First-principles data

crystal & symmetry & system & method & calculated energy gap between occupied and unoccupied states [eV] \\
\hline
enargite-type Cu$_3$PSe$_4$ & - & Cu-site Ag (site 1 of 2), 1 in 12 & LDA & 0.023 \\
In$_6$P$_2$As$_3$Sb & Pmm2 & - & r2SCAN+D3(BJ) & 0.044 \\
Pb3Sn2Se2Te3 & R3m & Cl substituting for Se (next to 6 Pb), 16.7% Cl & r2SCAN & 0.000 \\
In2PbF4 & - & neutral Pb-on-In antisite in a sheet, 28-atom cell & PBEsol & 0.000 \\
InAl$_3$As$_4$ & P$\bar{4}$m2 & As-site Ge (site 1 of 5), 12.5% Ge & WC & 0.000 \\
InGa$_3$TeSe$_3$ & P1 & neutral Se-on-Te antisite (site 1 of 2), 32-atom cell & rVV10 & 0.015 \\
In$_4$Ga$_3$AlAs$_8$ & Pm & neutral Ga-on-As antisite (site 2 of 8), 32-atom cell & HSE06 & 0.000 \\
β-Mg$_2$Si & - & Si-site Cl, 1 in 16 & r2SCAN & 0.000 \\